First-principles data

CaRhBN (space group P4/nmm) by r²SCAN => density 5.37 g/cc, energy above the lowest-energy combination of other phases 14 meV atom⁻¹, crystal binding energy relative to isolated atoms 5.63 eV per atom, N(EF) 0.24 per eV per atom
CaCl2F8 (space group I422) by r²SCAN => density 2.75 g/cc, energy above the lowest-energy combination of other phases 58 meV atom⁻¹, crystal binding energy relative to isolated atoms 2.65 eV per atom
Cd2O(SO4) (space group C2/m) by r²SCAN+D4 => density 4.66 g/cc, energy above the lowest-energy combination of other phases 52 meV atom⁻¹
K2Al7 (space group P-3m1) by r²SCAN => density 2.20 g/cc, energy above the lowest-energy combination of other phases 152 meV atom⁻¹, crystal binding energy relative to isolated atoms 2.85 eV per atom, N(EF) 0.38 per eV per atom
LiTe2 (space group P-3m1) by r²SCAN => density 5.56 g/cc, energy above the lowest-energy combination of other phases 342 meV atom⁻¹, crystal binding energy relative to isolated atoms 2.29 eV per atom, N(EF) 0.59 per eV per atom
Cd2Ta(BO3)3 (space group C2/c) by r²SCAN+rVV10 => density 6.04 g/cc, energy above the lowest-energy combination of other phases 40 meV atom⁻¹, crystal binding energy relative to isolated atoms 6.12 eV per atom
ScSiS (space group P4/nmm) by r²SCAN => density 3.35 g/cc, crystal binding energy relative to isolated atoms 5.18 eV per atom, N(EF) 0.285 per eV per atom
Li2CaSiO4 (lithium calcium silicate) (space group I-42m) by r²SCAN => density 2.97 g/cc, energy above the lowest-energy combination of other phases -19 meV atom⁻¹, crystal binding energy relative to isolated atoms 5.57 eV per atom
full-Heusler Ru2TiGe by r²SCAN => density 9.73 g/cc, energy above the lowest-energy combination of other phases -208 meV atom⁻¹, crystal binding energy relative to isolated atoms 6.05 eV per atom
InAlSiO4 (space group R3c) by r²SCAN => density 3.35 g/cc, crystal binding energy relative to isolated atoms 5.81 eV per atom
Y3AlC (space group Pm-3m) by r²SCAN+rVV10 => density 4.38 g/cc, energy above the lowest-energy combination of other phases -92 meV atom⁻¹, crystal binding energy relative to isolated atoms 5.44 eV per atom, N(EF) 0.09 per eV per atom
CdIn2 (space group I4/mmm) by r²SCAN => density 7.63 g/cc, crystal binding energy relative to isolated atoms 1.93 eV per atom, N(EF) 0.42 per eV per atom
Mo3Re (space group Pmm2) by r²SCAN => density 12.64 g/cc, energy above the lowest-energy combination of other phases 61 meV atom⁻¹, crystal binding energy relative to isolated atoms 6.06 eV per atom, N(EF) 0.80 per eV per atom
Zr4Ni4Pb3Bi (space group I-42m) by r²SCAN => density 9.95 g/cc, energy above the lowest-energy combination of other phases 4 meV atom⁻¹, crystal binding energy relative to isolated atoms 4.83 eV per atom, N(EF) 0.28 per eV per atom
BaMo3As3 (space group P63/m) by r²SCAN+rVV10 => density 6.86 g/cc, energy above the lowest-energy combination of other phases 45 meV atom⁻¹, crystal binding energy relative to isolated atoms 4.76 eV per atom, N(EF) 0.60 per eV per atom
Tl2Ga2Te3 (space group R-3m) by GGA-PBEsol => density 6.93 g/cc, N(EF) 0.17 per eV per atom